Computed values

We ran DFT-r2SCAN on B_i at the Σ5 (310)[001] STGB of CsCl-type RhAl (Γ = 1/0.84 atoms/nm²) (remark: not checked against measurements) and found that its Δ(2γ_int) per solute atom in the Rice-Wang model, solute at its most stable site on either fracture surface (negative = embrittling) is -0.20 eV, its solute-induced change in work of separation, with the solute at its most stable site on either fracture surface is -0.04 J/m2 and its solute segregation energy to the free surface of RhAl, interstitial bulk reference, most favourable site on either fracture surface (negative favours segregation) is -4.88 eV.
We ran r2SCAN+rVV10 on the etch step Cl2(g) → Cl (near the surface, with no covalent bond to it) + Cl (on its neighbour Ge), with the surface's Ge-Ge parted (the first reaction of Cl2 near the Ge-Ge back bond of (*Ge)3GeCl) on Cl-terminated Ge(111) with one Cl per top-layer Ge atom (1.25 nm^2 surface supercell) (remark: its electronic state is in doubt) and found that its Cl···Cl separation in the transition state, a bond that is broken is 2.36 angstrom and its ω_imag at the TS, lower bound on its absolute value is 279 cm⁻¹.
When SiCl3OCH(CH3)2* on Si/Ti-terminated Ti5Si3(0001) is calculated with optB88-vdW//rev-vdW-DF2 (remark: the same calculation in rev-vdW-DF2 missed its lab check; the program warned about an electronic state; some starts fell apart, so it may be short-lived), the binding energy to the surface (negative if bound) is -2.61 eV and the E_f vs. CH4(g), H2O(g), SiH4(g), HCl(g) and H2(g) is -4.04 eV.
We ran DFT-r2SCAN on an O atom (bonded to 2 In and 2 Zn; to 3 In and 2 Zn without the defect; 2.82 Å from the defect) at an O vacancy holding one H (charge +1; as H on metal; the missing O was bonded to 1 In and 2 Zn; nearest metals Zn at 2.0 Å, Zn at 2.2 Å, In at 2.5 Å, Zn at 3.0 Å and In at 3.1 Å) in non-crystalline In–Ga–Zn oxide with [In]:[Ga]:[Zn] = 2:1:3 (remark: not checked against measurements; a learned potential made the glass; without the cell's charged background, about 0.2 eV higher per unit of positive charge; with the core hole its sign may differ) and found that its initial-state chemical shift of the O 1s binding energy from its mean in the defect-free film is 0.17 eV and its ΔEB(O 1s, initial state) with respect to the same site in the defect-free cell is -0.21 eV.
When MoCp(CO)2(NO) adsorbed on Mo(110) is calculated with rev-vdW-DF2 (remark: some starts fell apart, so it may be short-lived), the nearest-neighbour distance from adsorbate Mo to surface Mo is 2.80 angstrom, the minimum adsorbate–surface C–Mo distance is 2.20 angstrom, the minimum adsorbate–surface O–Mo distance is 2.09 angstrom, the minimum adsorbate–surface N–Mo distance is 2.09 angstrom, the maximum Mo-C bond length within the adsorbate is 2.35 angstrom and the intra-adsorbate C–C bond length is 1.43 angstrom.
We ran r2SCAN+rVV10 on cubic rocksalt (B1) AlN with 4.17% indium substitution on the cation sublattice (fully relaxed, single Al46In2N48 SQS) and found that its CN_eff(Al) is 6.0, its average first-shell bond length of Al is 2.027 angstrom, its CN_eff(In) is 6.0, its average first-shell bond length of In is 2.152 angstrom, its CN_eff(N) is 5.9 and its average first-shell bond length of N is 2.030 angstrom.
We ran scalar-relativistic r2SCAN on an isolated system of one neutral selenium atom and one neutral tellurium atom (lowest-energy electronic state found) and found that its HOMO energy at 2.2 Å is -5.52 eV.
We ran DFT-r2SCAN on layered hexagonal (held flat) ZnO with uncompensated vacancies on 6.25% of the O sites (Zn48O45 supercell, cell shape and volume relaxed to zero stress) (remark: not checked against measurements) and found that its a is 3.375 angstrom and its cell length c is 4.509 angstrom.
When the reaction [C4H11O3P]* + Ru(tmm)(CO)3 → [C4H11O3P]Ru(tmm)(CO)2* + CO (Ru(tmm)(CO)3 = tricarbonyl(trimethylenemethane)ruthenium) at a full inhibitor layer of butylphosphonic acid (bound by BuPO3H2 + OH* → PC4H10O3* + H2O; 3.4 per nm²) on a-TiO2 with an OH site density of 4.1 sites/nm² (1.46 nm² supercell, gas pressure 10 Pa) is calculated with transition-state theory on r2SCAN+rVV10 (remark: not checked against measurements; an unconfirmed saddle; one patch of a glass that a learned potential made; with estimated vibrations), the Ea(from adsorbed state, 250 °C) in the Arrhenius rate law is 1.74 eV, the log10 of the first-order pre-exponential factor for reaction of the adsorbed species in s⁻¹ at 250 °C is 12.7, the log10(k/s⁻¹) from the adsorbed state at 250 °C is -4.1, the base-10 logarithm of the reverse rate coefficient in s⁻¹ at 250 °C is 9.7 and the log10 of the fraction of impinging molecules that react at 250 °C is -15.7.
When the silyl-transfer reaction Zn(C2H5)2 + Si2H6 → Zn(C2H5)(SiH3) + SiH3CH2CH3 in the gas phase is calculated with ωB97X-D3(BJ), the activation entropy at 298 K and 1 bar relative to the separated reactants on the singlet surface is -176.5 J/(mol K) and the zero-point vibrational energy contribution to the enthalpy of activation from separated reactants along the singlet path is 7.2 kJ mol⁻¹.
When a Si dangling bond (three Si back-bonds) near the interface of SiO2 on Si0.75Ge0.25(001) coherently strained to Si (0.8 Å into the Si0.75Ge0.25 from interface 2, total charge 0, reaction: Si• + H2O → Si-OH + H) is calculated with HISS (remark: one path at one site in one model; the bonds that change differ from those named; the released atom ends up bonded, not free; not checked against measurements), the reverse barrier is 1.09 eV.
We ran transition-state theory on ωB97M-V//r2SCAN+rVV10 on the reaction Mo(cht)(CO)3 → Mo(cht)(CO)2* + CO (Mo(cht)(CO)3 = tricarbonyl(cycloheptatriene)molybdenum) on a-SiO2 with an OH site density of 4.1 sites/nm² (1.45 nm² supercell, gas pressure 10 Pa) (remark: r2SCAN+rVV10 missed its lab check on sticking probabilities; one patch of a glass that a learned potential made; the slab has a lower form) and found that its Ea(from adsorbed state, 250 °C) in the Arrhenius rate law is 1.48 eV, its log10(k/s⁻¹) from the adsorbed state at 250 °C is -0.2, its base-10 logarithm of the reverse rate coefficient in s⁻¹ at 250 °C is 9.4 and its log10 of the fraction of impinging molecules that react at 250 °C is -9.3.
When interstitial hydrogen in amorphous gallium zinc oxide (Ga:Zn = 1:2) (sample mean) is calculated with HISS + transition-state theory with r2SCAN prefactors (remark: a learned potential made the glass; the activation energy is too high, to judge by measurements), the effective activation energy of defect diffusion, charge state +1, 100 to 400 °C is 1.47 eV.
When Al(C2H5)3F* → Al(C2H5)3* + F* on the Al-terminated Al3Ta(110) surface is calculated with harmonic transition-state theory on rev-vdW-DF2 (remark: this method missed its lab check on barriers; only an estimate, as no saddle converged), the log10 of the rate constant of the forward reaction in s⁻¹ at 200 °C is 3.6, the log10 of the rate constant of the forward reaction in s⁻¹ at 300 °C is 5.3, the log10 of the rate constant of the forward reaction in s⁻¹ at 400 °C is 6.5 and the log10 of the reverse rate coefficient in s⁻¹ per surface site at 300 °C, for unit coverages of the reacting species is 7.1.
When a perovskite-type SrTiO3/BaTiO3 superlattice with (110) interfaces (alternating layers 3 and 1 cation planes thick, mechanically free) is calculated with r2SCAN+rVV10 (remark: not checked against measurements), the total energy relative to the perovskite end members (0.75 SrTiO3 + 0.25 BaTiO3) is 19.0 meV per formula unit.
We ran transition-state theory on rev-vdW-DF2//r2SCAN+rVV10 on the reaction Ru(EtCp)2 → Ru(EtCp)* + EtCp* (Ru(EtCp)2 = bis(ethylcyclopentadienyl)ruthenium) at a full inhibitor layer of butanethiol (bound by BuSH → C4H9S* + ½ H2; 6.1 per nm²) on clean copper (111) surface (1.48 nm² supercell, gas pressure 10 Pa) (remark: not checked against measurements; a surface atom is drawn up, over an unknown barrier; from a constrained structure, not a true saddle; its electronic state is in doubt; the final products' energy is unknown; with estimated vibrations) and found that its log10 of the net rate per site in s⁻¹ at 150 °C, ignoring competing reactions is -49.6, its log10 of the net rate per site in s⁻¹ at 250 °C, ignoring competing reactions is -40.2 and its log10 of the net rate per site in s⁻¹ at 350 °C, ignoring competing reactions is -33.8.
When AlN in the wurtzite structure with 4.17% of its cations and 4.17% of its nitrogen atoms removed to form compensating vacancies (Al46N46 supercell, cell shape and volume relaxed to zero stress) is calculated with r2SCAN+rVV10, the κ⊥ (static, perpendicular to c, fixed strain) is 7.61 and the ε∥(0) for E ∥ c at fixed strain is 10.00.
We ran DFT-HSE06 on Zn on La's site in hexagonal La2O3 in P-3m1 (with the pure elements as reservoirs) (remark: a hybrid suits this metal reservoir poorly; not checked against measurements) and found that its ΔHf (EF = E_VBM + Eg/2) is 5.71 eV, its energetically most favorable charge state, Fermi level halfway between VBM and CBM is -1 e, its formation energy E_f of the defect with charge +1 for a Fermi level at the top of the valence band is 5.68 eV, its formation energy E_f of the defect with charge -1 for a Fermi level at the top of the valence band is 8.35 eV and its formation energy E_f of the defect with charge -3 for a Fermi level at the top of the valence band is 17.50 eV.
When the reaction CH2CO* → CH2* + CO* on Pt(111) is calculated with harmonic transition-state theory on rev-vdW-DF2 (remark: this method missed its lab check on barriers), the log10 of the rate constant of the forward reaction in s⁻¹ at 200 °C is 3.7, the log10 of the rate constant of the forward reaction in s⁻¹ at 300 °C is 5.5, the log10 of the rate constant of the forward reaction in s⁻¹ at 400 °C is 6.7, the log10 of the reverse rate coefficient in s⁻¹ per surface site at 300 °C, for unit coverages of the reacting species is 1.1 and the log10 of the probability of reaction per surface impingement from the gas at 300 °C is 0.0.
We ran r2SCAN on HSE06 geometries on a pair made of a hydrogen interstitial and a nitrogen interstitial (H_i–N_i) in GaN (charge +1, spin 1/2, about C1 symmetry, nucleus: Ga with 4 N at 1.89 to 1.97 Å, 2.74 Å from the atom with the most spin) (remark: the isotropic part lacks core polarization; in a test radical the isotropic part was over 25% off the all-electron value) and found that its ⁶⁹Ga isotropic hyperfine coupling is 86.5 MHz and its Ga-69 dipolar hyperfine constant A_dip (A∥ = A_iso + 2A_dip) is 16.0 MHz.
When Al3Os2 in I4/mmm (DFT-r2SCAN optimised crystal structure) is calculated with LAK + Boltzmann transport with a constant mean free path (remark: not checked against measurements), the Δρ⊥/ρ0 (orbital, averaged over three axes, Bλ = 100 T·nm) is 0.42 %, the Δρ⊥/ρ0 (orbital, averaged over three axes, Bλ = 1000 T·nm) is 21 %, the longitudinal orbital MR (three-axis average, field × mean free path = 100 T nm) is 0.12 % and the longitudinal orbital MR (three-axis average, field × mean free path = 1000 T nm) is 7.0 %.
We ran B2GP-PLYP-D3(BJ)//ωB97X-D3(BJ) on gaseous RuF2Cl2⁺ (doublet, cation of: dichlorodifluororuthenium) and found that its quartet-state electronic energy with respect to the doublet state is 0.20 eV.
When the gas-phase dissociative electron attachment e⁻ + Mo(C2H4)(CO)4 → Mo(C2H4)(CO)3⁻ + CO is calculated with r2SCAN-D4//ωB97X-D3(BJ) (remark: not checked against measurements), the Eth (thermochemical, 0 K) is 0.01 eV.
We ran PBE0-D3(BJ)//ωB97X-D3(BJ) on the gas-phase dissociation MoEtCl → MoEt + Cl (remark: not checked against measurements) and found that its dissociation energy at 0 K is 4.38 eV.
When HF + SiH3(GeH3) → SiH3F + GeH4 (in water) (undissociated solutes at 1 mol L⁻¹ in pure water, no explicit solvent molecules) is calculated with ωB97M-V/SMD//B3LYP-D4 (remark: checked against only a few measurements; the continuum hydrates HF too weakly), the reaction Gibbs energy ΔrG at 25 °C is -100.3 kJ mol⁻¹ and the Eel(products) − Eel(reactants) is -94.6 kJ mol⁻¹.
We ran r2SCAN+rVV10 on the N-on-O substitutional defect at the 180° ferroelectric domain wall parallel to (11-20) in R3c LiNbO3 (Y wall, q = -1, defect at rhombohedral fractional coordinates (0.25, 0.625, 0.875) of the non-polar parent, wall area per defect 82 Å²) (remark: not checked against measurements; the two domains differ here, though by symmetry they shouldn't; uncorrected for its images' field, which can attract the wall) and found that its defect-to-DW binding energy (positive means attraction) is 0.186 eV and its energy difference between the two domains (absolute value) is 0.033 eV.
When the aqueous cleavage of the Si-O bond of Si(OSiH3)(OH)2-OSiH3 (a cluster model of SiO2) by HCl (3 further explicit waters, etchant at 1 mol/L, its parts already together, associative path) is calculated with LC-ωPBE-D3(BJ)/SMD//B3LYP-D4 (remark: this method missed its lab check), the ΔG‡(25 °C, largest rise from reactants or any earlier minimum) is 89.2 kJ mol⁻¹ and the log10 of the per-bond transition state theory rate in s⁻¹ at 25 °C with 1 M preformed etchant complex is -2.8.
We ran r2SCAN on r2SCAN+rVV10 geometries on an unsupported 4-cation-layer (001) slab cleaved from ferroelectric o-ZrO2 (Pca21) (polarization along c, 1 F⁻ adsorbed on the positive surface and 1 O replaced by F on the negative surface per 27 Å² cell) (remark: not checked against measurements) and found that its surface energy σ (mean of both faces, relative to the crystal and free HF and H2O at 0 K) is 0.98 J/m2, its relative energy (references: monoclinic P21/c bulk, free HF and free H2O, 0 K) is 457.4 meV per cation, its energy of the parent bulk crystal relative to the bulk monoclinic (P21/c) phase is 50.0 meV per cation and its difference in vacuum energy level, positively poled face minus negatively poled face is -1.13 eV.
When Ru in solid solution in Ta4N3 in I4/mmm (ordered structure, rich conditions bounded by elemental reservoirs or zero-cost vacancies, competing compounds excluded) is calculated with PBEsol on r2SCAN geometries (remark: the same calculation in r2SCAN missed its lab check), the activation energy for Ta-vacancy-mediated diffusion at equilibrium under Ta-rich conditions, referenced to the most stable site is 4.71 eV and the N-rich equilibrium activation enthalpy of diffusion via V_Ta, with its most stable site as the zero of energy is 3.70 eV.
When one extra Na atom in amorphous SiC:H containing 42% H (εF = Eg/2, referenced to the VBM) is calculated with HSE06 on r2SCAN geometries (remark: not checked against measurements; the glass is a bond-switching model), the energetically favoured charge state is 1 e.
When substitutional Cl on the O site in amorphous In-Ga-O (In:Ga = 2:1) (average over sites, Fermi energy at the conduction band bottom, with respect to ½Cl2 and ½O2) is calculated with DFT-HSE06 (remark: a learned potential made the glass; not checked against measurements; some sites trap no further electrons), the ΔEf (charge +1) is 1.95 eV.
We ran harmonic transition-state theory on rev-vdW-DF2 on the reaction Ti(CH3)CpCl2* → TiCpCl2* + CH3* on Al-terminated Al3Ti(110) (remark: this method missed its lab check on barriers; the barrier may be far too high, as the path may not begin at the reactant's lowest pose; only an estimate, as no saddle converged) and found that its log10 of the rate constant of the forward reaction in s⁻¹ at 200 °C is 8.2, its log10 of the rate constant of the forward reaction in s⁻¹ at 300 °C is 9.0, its log10 of the rate constant of the forward reaction in s⁻¹ at 400 °C is 9.5 and its log10 of the reverse rate coefficient in s⁻¹ per surface site at 300 °C, for unit coverages of the reacting species is 2.4.